DFT results

At the DFT (r2SCAN) level, Hf4Pt4Zn3Cd (P-1) shows a DOS within ~0.4 eV of E_F of 0.372 states/eV per atom.